Computed values

| compound | space group | method | phonon-limited mean free path of electrons at 300 K [nm] | phonon-limited resistivity at 300 K [μΩ cm] | experiment |
|---|---|---|---|---|---|
| L10 MnIr | P4/mmm | phonons alone in PBEsol, with the spins held in order, at 300 K | 13.6 | 9.36 | - |
| FeNi8 | I4/mmm | phonons alone in PBEsol, with the spins held in order, at 300 K | 68.6 | 1.92 | - |
| inverse Heusler Fe2CoSi | - | phonons alone in PBEsol, with the spins held in order, at 300 K | 15.5 | 10.27 | - |
| TlCr2Te4 | R-3m | phonons alone in PBEsol, with the spins held in order, at 300 K | 6.24 | 94.51 | - |
| Zr2Fe3Al | P63/mmc | phonons alone in PBEsol, with the spins held in order, at 300 K | 2.7 | 109.29 | - |
| MnAu2 | I4/mmm | phonons alone in PBEsol, with the spins held in order, at 300 K | 35.3 | 3.92 | - |
| Heusler Fe2MnSi | - | phonons alone in PBEsol, with the spins held in order, at 300 K | 1.6 | 89.93 | - |
| MnCoP | Pnma | phonons alone in PBEsol, with the spins held in order, at 300 K | 6.4 | 56.16 | - |
| FeNiPt2 | P4/mmm | phonons alone in PBEsol, with the spins held in order, at 300 K | 36.8 | 4.17 | - |
| CoPt8 | I4/mmm | phonons alone in PBEsol, with the spins held in order, at 300 K | 8.9 | 9.91 | - |
| Fe3B4 | Immm | phonons alone in PBEsol, with the spins held in order, at 300 K | 4.2 | 41.94 | - |
| Co5Ga | C2/m | phonons alone in PBEsol, with the spins held in order, at 300 K | 24.5 | 6.55 | - |
| Ni4Pt7 | P-1 | phonons alone in PBEsol, with the spins held in order, at 300 K | 6.2 | 19.40 | - |
| Co2B | I4/mcm | phonons alone in PBEsol, with the spins held in order, at 300 K | 8.5 | 15.22 | resistivity 33 μΩ cm (298 K) |
| Ni14GaSn | P4/mmm | phonons alone in PBEsol, with the spins held in order, at 300 K | 20.6 | 7.30 | - |
| GdRh4B4 | P42/nmc | phonons alone in PBEsol, with the spins held in order, at 300 K | 2.1 | 73.85 | - |
| FePt2 | I4/mmm | phonons alone in PBEsol, with the spins held in order, at 300 K | 29.3 | 4.23 | - |
| ZrFe4Al | F-43m | phonons alone in PBEsol, with the spins held in order, at 300 K | 6.8 | 17.43 | - |
| Fe5Ge | P-3m1 | phonons alone in PBEsol, with the spins held in order, at 300 K | 7.7 | 25.52 | - |
| Mn2RhGe3 | Cmmm | phonons alone in PBEsol, with the spins held in order, at 300 K | 4.3 | 42.31 | - |
| Co3Ga | P63/mmc | phonons alone in PBEsol, with the spins held in order, at 300 K | 18.9 | 12.19 | - |
| YFe6Ga6 | Immm | phonons alone in PBEsol, with the spins held in order, at 300 K | 7.3 | 24.38 | - |
| L12 FeNi3 | - | phonons alone in PBEsol, with the spins held in order, at 300 K | 66.3 | 2.05 | - |
| alpha-Co | P63/mmc | phonons alone in PBEsol, with the spins held in order, at 300 K | 56.9 | 2.56 | resistivity 6.2 μΩ cm (bulk) |